We ran PBEsol+SOC on tetragonal Cu1 Ni3 Pt4 [P4/mmm, No. 123] and found that its near-Fermi-level density of states (DOS, window half-width ≈ 0.2 eV) is 1.407 states/eV per atom, its largest atomic spin magnetic moment is 0.612 μB and its magnitude of the largest atomic orbital magnetic moment is 0.068 μB. We ran MVS on trigonal Cu1 Mo2 Ti3 [P-3m1, No. 164] (on the lattice of Ti3Ni2Cu) and found that its near-Fermi-level density of states (DOS, window half-width ≈ 0.2 eV) is 0.747 states/eV per atom. We ran vdW-DF2 on monoclinic C1 Ge2 Ni2 Y2 [C2/m, No. 12] (at 16 GPa) and found that its near-Fermi-level density of states (DOS, window half-width ≈ 0.2 eV) is 0.676 states/eV per atom. When tetragonal Cd2 S2 Se1 Sn1 [I4mm, No. 107] (+0.75% biaxial strain in the (110) plane) is calculated with HSE, the near-Fermi-level density of states (DOS, window half-width ≈ 0.2 eV) is 0.082 states/eV per atom. When MnNiSi [P63/mmc] is calculated with DFT-LDA, the near-Fermi-level density of states (DOS, window half-width ≈ 0.2 eV) is 0.814 states/eV per atom, the spin polarisation in the vicinity of the Fermi level is -26.60 %, the largest atomic spin magnetic moment is 1.769 μB, the magnetocrystalline anisotropy per atom (positive favours an easy axis over an easy plane) is 0.028 meV/atom, the volumetric magnetocrystalline anisotropy Kmc (positive for easy axis, negative for easy plane) is 0.419 MJ/m³ and the orbital part of the moment on the most strongly magnetic element is 0.018 μB. We ran WC+SOC on cubic aluminum monotelluride [Fm-3m, No. 225] (on the lattice of InTe) and found that its near-Fermi-level density of states (DOS, window half-width ≈ 0.2 eV) is 0.530 states/eV per atom and its average band velocity magnitude at EF is 8.461 10⁵ m/s. We ran AM05 on h-TiAl2 and found that its near-Fermi-level density of states (DOS, window half-width ≈ 0.2 eV) is 0.438 states/eV per atom. We ran GGA-PBEsol on tetragonal Ge7 Pb3 [I-4m2, No. 119] (on the lattice of Sn3Ge7) and found that its near-Fermi-level density of states (DOS, window half-width ≈ 0.2 eV) is 0.200 states/eV per atom. When hexagonal indium(I) selenide [P6_3/mmc, No. 194] is calculated with HSE, the near-Fermi-level density of states (DOS, window half-width ≈ 0.2 eV) is 0.245 states/eV per atom. When PdNb2S6 [C2/m] (-2% uniaxial strain along [010]) is calculated with r2SCAN+rVV10, the near-Fermi-level density of states (DOS, window half-width ≈ 0.2 eV) is 0.162 states/eV per atom. When monoclinic La1 O6 Sr2 W1 [C2/m, No. 12] (-0.5% biaxial strain in the (001) plane) is calculated with r²SCAN, the near-Fermi-level density of states (DOS, window half-width ≈ 0.2 eV) is 0.436 states/eV per atom, the strain energy per atom is 0.427 meV/atom and the avg. in-plane stress (+ = tension) is -0.796 GPa. When cubic Ca1 Mg1 Pt4 [F-43m, No. 216] is calculated with r2SCAN-L, the near-Fermi-level density of states (DOS, window half-width ≈ 0.2 eV) is 0.791 states/eV per atom. When BaIrPb [P4/nmm] (at 4 GPa) is calculated with GGA-PBEsol, the near-Fermi-level density of states (DOS, window half-width ≈ 0.2 eV) is 0.690 states/eV per atom. When tetragonal Nb5 Te4 [I4/m, No. 87] is calculated with r2SCAN+rVV10, the near-Fermi-level density of states (DOS, window half-width ≈ 0.2 eV) is 0.569 states/eV per atom. When Ag2CuAl2 [I4/mmm] is calculated with vdW-DF3-opt1, the near-Fermi-level density of states (DOS, window half-width ≈ 0.2 eV) is 0.290 states/eV per atom. We ran PBEsol+D3(BJ) on orthorhombic I1 O1 Tl1 [Pmmn, No. 59] and found that its near-Fermi-level density of states (DOS, window half-width ≈ 0.2 eV) is 0.145 states/eV per atom. We ran DFT-LDA on monoclinic Hg1 Pb2 Sn1 Te4 [P2/m, No. 10] and found that its near-Fermi-level density of states (DOS, window half-width ≈ 0.2 eV) is 0.262 states/eV per atom. When cubic Ba1 Np1 O3 [Pm-3m, No. 221] is calculated with r²SCAN (remark: doubtful), the near-Fermi-level density of states (DOS, window half-width ≈ 0.2 eV) is 0.876 states/eV per atom, the spin polarisation in the vicinity of the Fermi level is 100 %, the arithmetic mean of the Voigt and Reuss shear moduli is 66.77 GPa, the Hill-averaged Young's modulus is 171.8 GPa, the elastic tensor component C11 is 234.7 GPa and the elastic tensor component C12 is 84.09 GPa. When Cr7Si [Pm-3] is calculated with DFT-LDA, the near-Fermi-level density of states (DOS, window half-width ≈ 0.2 eV) is 0.922 states/eV per atom, the arithmetic mean of the Voigt and Reuss shear moduli is 126.5 GPa, the Hill-averaged Young's modulus is 330.7 GPa, the elastic tensor component C11 is 522.6 GPa, the elastic tensor component C12 is 166.3 GPa and the elastic tensor component C44 is 100.3 GPa. We ran r²SCAN on tetragonal Cr4 Mo5 Nb1 [P4/mmm, No. 123] and found that its near-Fermi-level density of states (DOS, window half-width ≈ 0.2 eV) is 0.676 states/eV per atom. When orthorhombic Hf2 Nb1 Sb1 [Ama2, No. 40] is calculated with DFT-LDA, the near-Fermi-level density of states (DOS, window half-width ≈ 0.2 eV) is 1.187 states/eV per atom. Experiment gives unstrained Al3 Np1 (AuCu3 type, Pm-3m) an ordered moment of 1.2 μB (for Np, neutron diffraction or Mössbauer). We ran GGA-PBEsol on cubic Al3 Np1 [Pm-3m, No. 221] (+3% uniaxial strain along [110]) (remark: not the ground state) and found that its near-Fermi-level density of states (DOS, window half-width ≈ 0.2 eV) is 1.891 states/eV per atom, its average band velocity magnitude at EF is 1.242 10⁵ m/s, its spin polarisation in the vicinity of the Fermi level is 71.92 %, its largest atomic spin magnetic moment is 3.328 μB, its strain energy per atom is 7.327 meV/atom and its applied uniaxial stress (σ > 0 for tension) is 3.888 GPa. We ran DFT-LDA on ScPtAuCu [Pmmm] and found that its near-Fermi-level density of states (DOS, window half-width ≈ 0.2 eV) is 0.727 states/eV per atom and its average band velocity magnitude at EF is 3.599 10⁵ m/s. When BaMnNiP2 [I-4m2] (+3% shear strain between [001] and [100]) is calculated with HSE, the near-Fermi-level density of states (DOS, window half-width ≈ 0.2 eV) is 0.247 states/eV per atom. We ran rev-vdW-DF2 on rhombohedral platinum sesquisulfide [R-3m, No. 166] (at 4.5 GPa) and found that its near-Fermi-level density of states (DOS, window half-width ≈ 0.2 eV) is 0.253 states/eV per atom. When hexagonal Ni7 W1 [P-6m2, No. 187] (+3% uniaxial strain along [1-100], other dimensions held) is calculated with SOGGA11, the near-Fermi-level density of states (DOS, window half-width ≈ 0.2 eV) is 1.314 states/eV per atom, the strain energy per atom is 9.023 meV/atom and the applied uniaxial stress (σ > 0 for tension) is 7.815 GPa. We ran HSE on tetragonal Ni4 Ta3 [I4/mmm, No. 139] and found that its near-Fermi-level density of states (DOS, window half-width ≈ 0.2 eV) is 0.343 states/eV per atom. We ran GGA-PBEsol on orthorhombic In2 K2 O2 S1 Te1 [Pmm2, No. 25] and found that its near-Fermi-level density of states (DOS, window half-width ≈ 0.2 eV) is 0.192 states/eV per atom. When Pd3Sn [Fm-3m] (on the lattice of Cu3Sn) is calculated with HSEsol, the near-Fermi-level density of states (DOS, window half-width ≈ 0.2 eV) is 0.277 states/eV per atom and the average band velocity magnitude at EF is 12.17 10⁵ m/s. We ran LDA (VWN) on rock-salt InN [Fm-3m] and found that its near-Fermi-level density of states (DOS, window half-width ≈ 0.2 eV) is 0.030 states/eV per atom. We ran GGA-PBEsol on tetragonal Br1 Cl5 K2 V1 [I4mm, No. 107] and found that its near-Fermi-level density of states (DOS, window half-width ≈ 0.2 eV) is 0.696 states/eV per atom, its spin polarisation in the vicinity of the Fermi level is 100 % and its largest atomic spin magnetic moment is 1.001 μB. When Ti2V2C3 [C2/m] (-2.25% biaxial strain in the (001) plane, other dimensions held) is calculated with GGA-PBEsol, the near-Fermi-level density of states (DOS, window half-width ≈ 0.2 eV) is 0.393 states/eV per atom, the strain energy per atom is 19.25 meV/atom and the avg. in-plane stress (+ = tension) is -13.51 GPa.